{"formula": "post-reactive complex for InF3 + AlI3 → InF2I + AlFI2 (ligand exchange, gas phase)", "case": "multiplicity = 1", "xc": "PW6B95-D3(BJ)//ωB97X-D3(BJ)", "remark": "not checked against measurements", "ΔH_298 with respect to the isolated reactants [kJ/mol]": -349.7}
{"formula": "a-SiCN:H (39 at.% H, Si36N22C28H54)", "case": "reaction Si-CH3 + HF → Si-F + CH4 of one molecule with one Si-CH3 bond, at the bond with the lowest TS energy found", "xc": "rev-vdW-DF2 on r2SCAN+rVV10 geometries", "remark": "barely checked against measurements; the glass is a bond-switching model; probably about 0.2 eV too low, to judge by coupled cluster on molecules", "E_act with respect to the molecule's most favorable state next to the bond [eV]": 1.70}
{"formula": "bare TiN(100)", "case": "reaction Ru(chd)(CO)3 → C9H7O3Ru* + H* (by C-H scission, on the surface's metal atoms; Ru(chd)(CO)3 = tricarbonyl(1,3-cyclohexadiene)ruthenium), 1.16 nm² cell, gas at 10 Pa", "xc": "transition-state theory on r2SCAN+rVV10", "remark": "this method missed its lab check on sticking probabilities; a higher saddle may lie on the way", "k_B T² d ln k/dT for the reaction from the adsorbed state at 250 °C [eV]": 1.13, "log₁₀ of the Arrhenius prefactor for the surface reaction starting from the adsorbed state, in s⁻¹, at 250 °C": 14.6, "log10 of the forward rate constant from the adsorbed state (s⁻¹) at 250 °C": 3.7, "lg(k_rev/s⁻¹), T = 250 °C": 4.6, "decadic logarithm of the reaction probability per incident molecule at 250 °C": -1.7}
{"formula": "the gas-phase dissociative electron attachment e⁻ + Re(OH)2 → Re(OH) + OH⁻", "xc": "ωB97M-V//ωB97X-D3(BJ)", "remark": "not checked against measurements; a ground state's spin is unsure", "thermochemical threshold at 0 K [eV]": 2.86}
{"formula": "monoclinic HfO2", "sg": "P21/c", "case": "Al on Hf's site next to a vacancy of O, charge 0, spin 1/2, on the O site with 3 Hf at a mean 2.08 Å, about C1 symmetry, nucleus: O with 3 Hf at 2.05 to 2.13 Å, 4.51 Å from the atom with the most spin", "xc": "r2SCAN on HSE06 geometries", "remark": "in a test radical the isotropic part was over 25% off the all-electron value", "Fermi contact hyperfine coupling a_iso of ¹⁷O [MHz]": -15.2, "oxygen-17 anisotropic hyperfine constant b, defined by A∥ = a + 2b [MHz]": -4.45}
{"formula": "H_i defect in amorphous In-Ga-Zn oxide, cation ratio In:Ga:Zn = 2:1:3", "case": "defect charge -1, hydroxyl bridging Zn and In via its O, with bonds of 2.01 and 2.24 Å respectively, H to next O 1.97 Å", "xc": "r2SCAN meta-GGA", "remark": "a learned potential made the glass; this method's wavenumbers just missed their lab check", "O-H stretching frequency in the harmonic approximation [cm⁻¹]": 3507, "oxygen–hydrogen bond length [Å]": 0.977, "Bader charge of the hydrogen atom [e]": 0.59}
{"formula": "V_O defect in the interface region of a-ZrO2 on a-Al2O3", "case": "layer: amorphous Al2O3, distance from interface 2: 4.2 Å, bonded atoms: 3 Al", "xc": "HSE06 hybrid DFT", "remark": "one site in one model; this method missed its lab check", "isotropic Al-27 hyperfine coupling constant of the atom with the largest spin density, charge state +1 [MHz]": 351.4}
{"formula": "SiC-capped fcc Cu(111) with a thin, melt-quenched cap", "case": "layer areal density 43 atoms/nm², average of 2 samples, 89 Å² in-plane cell", "xc": "r2SCAN meta-GGA", "remark": "a learned potential made the layer", "mean Cu–C bond distance across the interface between added atoms and substrate [Å]": 2.14, "mean Cu–Si bond distance across the interface between added atoms and substrate [Å]": 2.48}
{"formula": "the reaction cyclo[C(CHCH2)CHCHCHCH]* → cyclo[C(CHCH)CHCHCHCH]* + H* on Al/Co-terminated CoAl(110)", "xc": "rev-vdW-DF2", "remark": "this method missed its lab check", "E_a from the adsorbed reactant [eV]": 0.35}
{"formula": "H-precovered 4H-SiC(0001) surface with bilayer steps, bare only where the reaction needs open sites", "case": "reaction H2(g) + Cl* → H* + HCl(g) (exchange with a surface group; the two bonds swap partners) at a surface C atom at a step's edge, adjacent C-H group, surface supercell of 2.62 nm²", "xc": "HSE06-D3(BJ)//r2SCAN+rVV10", "remark": "not checked against measurements; other bonds change too", "energy barrier measured from the adsorbed state [eV]": 2.76, "apparent barrier referenced to separated reactants [eV]": 2.68, "energy barrier of the reverse surface reaction, from adsorbed products [eV]": 4.11}
{"formula": "zinc-blende CdS", "sg": "F-43m", "case": "Cl on S's site, with the pure elements as reservoirs", "xc": "HSE06 hybrid DFT", "remark": "not checked against measurements", "defect formation energy at mid-gap [eV]": -0.78, "most stable charge state with the Fermi level at midgap [e]": 1, "ΔE_f(q = +1) with the Fermi energy at the VBM [eV]": -1.83}
{"formula": "WC-type niobium nitride", "sg": "#187", "experiment": "a = 2.95 Å (WC type, Nb-rich limit of homogeneity range)", "xc": "r2SCAN meta-GGA", "lattice parameter a [Å]": 2.953, "unit cell dimension c [Å]": 2.876}
{"formula": "HfO2 in the tetragonal P42/nmc phase with 6.25% tin substitution on the cation sublattice", "case": "epitaxially strained to the (111) plane of the polar phase at -2% biaxial strain, in its own lowest-energy orientation, single Hf30Sn2O64 SQS", "xc": "DFT (PBEsol)", "remark": "not checked against measurements; the tetragonal cell is distorted, and is tetragonal only on average", "average high-frequency dielectric constant ε_∞": 5.01}
{"formula": "niobium", "sg": "#229", "case": "nitrogen at an interstitial site", "xc": "r2SCAN meta-GGA", "remark": "not checked against measurements", "defect formation energy relative to the lowest-energy N site [eV]": 0.00}
{"formula": "decomposition of chemisorbed or physisorbed Al(CH3)2F to surface-bound Al(CH3)2 and F on Al/Rh-terminated RhAl(110)", "xc": "r2SCAN+rVV10//rev-vdW-DF2", "remark": "the same calculation in rev-vdW-DF2 missed its lab check", "E_a from the adsorbed reactant [eV]": 1.05, "E_TS − E(gas-phase reactant) [eV]": -0.96}
{"formula": "non-crystalline In-Ga oxide of metal composition In:Ga = 3:1", "case": "Ga atom (bonded to 4 O; 4.00 Å from the defect) at an O vacancy (charge +2; the missing O was bonded to 4 In; nearest metals In at 2.4 Å, In at 2.5 Å, In at 2.6 Å, In at 3.1 Å and In at 3.2 Å)", "xc": "LAK on r2SCAN geometries", "remark": "such values missed their lab check; a learned potential made the glass; includes a lasting rearrangement of the glass", "⁷¹Ga quadrupolar coupling constant C_Q [MHz]": -13.1}